r2SCAN run on orthorhombic Ni4RhY (Cmmm, #65) finished: avg. Bader vol. (Y) = 14.2 Å³, avg. Bader vol. (Ni) = 12.7 Å³, avg. Bader vol. (Rh) = 18.6 Å³
r2SCAN+U+rVV10 run on trigonal Br3RbV (P-3c1, #165) finished: avg. Bader vol. (Rb) = 29.2 Å³, avg. Bader vol. (V) = 11.8 Å³, avg. Bader vol. (Br) = 35.7 Å³